{"formula": "C₄H₂₀B₄Cl₂P₂O₆", "sg": "P-1, no. 2", "xc": "HSE06+D3", "a-axis lattice constant [Å]": 4.920, "b-axis length [Å]": 8.998, "c-axis length [Å]": 9.645, "density ρ [g/cm3]": 1.458, "⟨dNN⟩ [Å]": 1.211}
{"formula": "Nb₅Te₄", "sg": "I4/m, no. 87", "case": "+1% uniaxial strain along [001]", "xc": "r²SCAN", "a-axis lattice constant [Å]": 10.34, "c-axis length [Å]": 3.743, "density ρ [g/cm3]": 8.087, "⟨dNN⟩ [Å]": 2.812, "shortest Nb nearest-neighbour distance [Å]": 2.796, "longest Nb bond length in the first coordination shell [Å]": 3.011, "experimental value": "unstrained Nb5Te4 (Ti5Te4 type, I4/m): a = 10.231, c = 3.719 Å"}
{"formula": "CoFe₆Mn", "sg": "P4/mmm, no. 123", "case": "+1.5% uniaxial strain along [001]", "xc": "GGA-PBEsol", "a-axis lattice constant [Å]": 3.918, "c-axis length [Å]": 5.668, "density ρ [g/cm3]": 8.568, "⟨dNN⟩ [Å]": 2.415, "shortest Co nearest-neighbour distance [Å]": 2.423, "longest Co bond length in the first coordination shell [Å]": 2.423}
{"formula": "FePd₅Sb", "sg": "P4/mmm, no. 123", "case": "-1.5% uniaxial strain along [110]", "xc": "GGA-PBEsol", "a-axis lattice constant [Å]": 3.884, "c-axis length [Å]": 7.390, "density ρ [g/cm3]": 10.57, "⟨dNN⟩ [Å]": 2.671, "shortest Sb nearest-neighbour distance [Å]": 2.658, "longest Sb bond length in the first coordination shell [Å]": 2.658}